DFT results

With PBE+D3(BJ), we obtain for Mo2Se3Te [P3m1] (+0.8% (0001) biaxial strain) (remark: doubtful) a static dielectric constant of 16.

Calculations on hexagonal InGaO3 (-2% (0001) biaxial strain) with GGA-PBEsol yield a static dielectric constant of 12.

Calculations on ZnSiN2 [R3m] (-3% (0001) biaxial strain) with GGA-PBE (remark: doubtful) yield a static dielectric constant of 10.

With GGA-PBEsol, we obtain for LaYO3 [P3m1] (at 7.5 GPa) a static dielectric constant of 19. In experiments on LaYO3 (Pnma), the static permittivity is 29 (film, La2O3 and Y2O3 combined 1:1).

Calculations on monoclinic KO3Cl with GGA-PBEsol yield a static dielectric constant of 5. In experiments on it, the static permittivity is 5.1 (293 K).

Calculations on ScYAl2N4 [P-42m] with GGA-PBEsol yield a static dielectric constant of 12.

With GGA-PBEsol, we obtain for LaScO3 [P3m1] (lattice fixed to that of LaYO3) a static dielectric constant of 30. As measured, unstrained LaScO3 (Pnma) has a static permittivity of 30 (298 K).

With GGA-PBEsol, we obtain for MgZnO2 [R-3m] (-4.5% biaxial strain in the (0001) plane, other dimensions held) a static dielectric constant of 12.